crystal & case & method & result & experiment \\
\hline
Sb2SeTe2 & ultrathin sheet, biaxial in-plane strain ε = +1.5% & GGA-PBEsol & strain energy 2.956 meV per atom; mean in-plane stress (σ_xx + σ_yy)/2 (negative in compression) 1.199 N/m & - \\
tetrataenite (FeNi) & - & AM05 & near-Fermi-level density of states (DOS, window half-width ≈ 0.2 eV) 0.647 states/eV per atom; average electron speed at the Fermi level 4.546 10⁵ m/s; electron spin polarization in an energy window around E_F -28.71 %; largest local spin magnetic moment μ_spin 2.543 μ_B & Fe0.5Ni0.5 (alloy, Fm-3m): ordered moment = 2.6 μB (for Fe, neutron diffraction and magnetometry) \\